Simulation summary

The reaction Ru(acac)(CO)2* + H2 → RuH(CO)2* + Hacac on amorphous Ta2O5 with 4.7 OH per nm², carrying the product of O-H* + Ru(acac)2(CO)2 → O-Ru(acac)(CO)2* + Hacac (lateral cell area 1.27 nm², under 10 Pa of gas) was studied in transition-state theory on rev-vdW-DF2//r2SCAN+rVV10 (remark: not checked against measurements; a lower path may exist; one patch of a glass that a learned potential made; the precursor's own reaction is doubtful; the reference surface relaxed to a lower form; the slab has a lower form), where its Arrhenius E_a of the reaction from the adsorbed state at 250 °C equals 1.68 eV, its log10 of the forward rate constant from the adsorbed state (s⁻¹) at 250 °C equals -5.6, its log10 of the backward rate constant (s⁻¹) at 250 °C equals 1.6 and its log10 of the reactive sticking probability at 250 °C equals -18.1.
The reaction Mo(CO)6 → Mo(CO)5* + CO* at a full inhibitor layer of benzotriazole (bound by benzotriazole → C6H4N3* + ½ H2; 5.0 per nm²), less one molecule per cell, on bare TiN(100) (1.78 nm² cell, gas at 10 Pa) was studied in transition-state theory on r2SCAN+rVV10 (remark: not checked against measurements; a higher saddle may lie on the way; a structure isn't fully relaxed; with estimated vibrations), where its log10 of the backward rate constant (s⁻¹) at 250 °C equals -2.9.
Within transition-state theory on ωB97M-V//r2SCAN+rVV10, the reaction Ru(tmm)(CO)3 → RuC7H6O3* (in which the surface's O-H bond parts; Ru(tmm)(CO)3 = tricarbonyl(trimethylenemethane)ruthenium) at a full inhibitor layer of butanethiol (bound by BuSH + OH* → C4H9S* + H2O; 5.8 per nm²), less one molecule per cell, on hydroxylated hexagonal La2O3(0001) slab with a surface OH concentration of 10.0 nm⁻² (lateral cell area 1.20 nm², under 10 Pa of gas) (remark: not checked against measurements; a higher saddle may lie on the way; an unconfirmed saddle; the slab has a lower form; the surface has many forms, and lower ones may exist; with estimated vibrations) is found to have an Arrhenius E_a of the reaction from the adsorbed state at 250 °C of 2.36 eV, a log10 of the forward rate constant from the adsorbed state (s⁻¹) at 250 °C of -10.5 and a log10 of the gross forward rate per site in s⁻¹ at 250 °C, not corrected for the reverse reaction of -18.3.
Within transition-state theory on HSE06-D3(BJ)//r2SCAN+rVV10, the reaction [C9H17N2]* + Ru(tmm)(CO)3 → [C9H17N2]Ru(tmm)(CO)2* + CO (Ru(tmm)(CO)3 = tricarbonyl(trimethylenemethane)ruthenium) at a full inhibitor layer of 1,3-diisopropylimidazol-2-ylidene (bound by IiPr + H* → C9H17N2*; 0.7 per nm²) on SiOCH, modeled as methylated amorphous SiO2 with 2.8 Si-CH3 and 1.4 OH per nm² (lateral cell area 1.45 nm², under 10 Pa of gas) (remark: not checked against measurements; a higher saddle may lie on the way; a product has no bond to the surface, and might desorb; an upper limit; assumes that the by-product leaves freely; from a constrained structure, not a true saddle; one patch of a glass that a learned potential made; the final products' energy is unknown; the slab may have a lower form; with estimated vibrations) is found to have a log10 of the site-normalized net reaction rate in s⁻¹ at 150 °C, with competing channels neglected of -26.3, a log10 of the site-normalized net reaction rate in s⁻¹ at 250 °C, with competing channels neglected of -21.4 and a log10 of the site-normalized net reaction rate in s⁻¹ at 350 °C, with competing channels neglected of -18.1.
Within transition-state theory on rev-vdW-DF2//r2SCAN+rVV10, the reaction C2H3O2* + H2 → AcOH + H* at a full inhibitor layer of acetic acid (bound by AcOH + OH* → C2H3O2* + H2O; 3.8 per nm²) on disordered RuO2 layer on Ru(0001), with 3.8 OH per nm² (a model of ruthenium's native oxide) (1.57 nm² cell, gas at 10 Pa) (remark: r2SCAN+rVV10 missed its lab check on layers' densities and losses; its electronic state is in doubt; one patch of a glass that a learned potential made; the loss may only thin the layer) is found to have a log10 of the site-normalized net reaction rate in s⁻¹ at 150 °C, with competing channels neglected of -7.0, a log10 of the site-normalized net reaction rate in s⁻¹ at 250 °C, with competing channels neglected of -4.8, a log10 of the site-normalized net reaction rate in s⁻¹ at 350 °C, with competing channels neglected of -3.6 and a log10 of the site-normalized net reaction rate in s⁻¹ at 450 °C, with competing channels neglected of -2.7.
The reaction O-H* + RuO4 → O-RuO3(OH)* on GaN(0001) with 3/4 ML OH and 1/4 ML H2O on the top-layer Ga atoms (in-plane cell area 1.05 nm²) was studied in optB88-vdW//r2SCAN+rVV10 (remark: r2SCAN+rVV10 missed its lab check on barriers; a higher saddle may lie on the way; a lower path may exist; other bonds change too; the polar slab has an unscreened field; the slab has a lower form), where its ΔE‡ (from the adsorbed state) equals 1.00 eV and its E_TS − E(separated reactants) equals 0.55 eV.
Within optB88-vdW//r2SCAN+rVV10, the reaction Ru(cymene)(chd·H)* + H2 → Ru(chd·H)(H2)* + cymene (with the co-reactant's H-H bond parted) on amorphous HfO2 with 6.7 OH·nm⁻² following the surface reaction O-H* + Ru(cymene)(chd) → O-Ru(cymene)(chd·H)* (in-plane cell area 1.19 nm²) (remark: not checked against measurements; a structure isn't fully relaxed; one patch of a glass that a learned potential made) is found to have a reaction energy with the products still adsorbed, referenced to the separated reactants of 0.04 eV, an E(separated products) − E(separated reactants) of 1.00 eV, a reaction energy including product desorption, relative to the separated reactants, with the surface annealed of 0.55 eV and a by-product desorption energy of 0.96 eV.
The reaction C4H11OSi* → CH3* + C3H8OSi* at a full inhibitor layer of methoxytrimethylsilane (bound by SiMe3(OMe) → SiC4H11O* + ½ H2; 2.6 per nm²) on bare Mo(110) surface (in-plane cell area 1.54 nm²) was studied in transition-state theory on rev-vdW-DF2//r2SCAN+rVV10 (remark: r2SCAN+rVV10 missed its lab check on layers' densities and losses; a higher saddle may lie on the way; other bonds change too; with estimated vibrations), where its Arrhenius activation energy of the forward reaction at 250 °C equals 0.66 eV, its log10[k₊ (s⁻¹)] for the forward reaction at 250 °C equals 6.6 and its log10 of the gross forward rate per site in s⁻¹ at 250 °C, not corrected for the reverse reaction equals 6.6.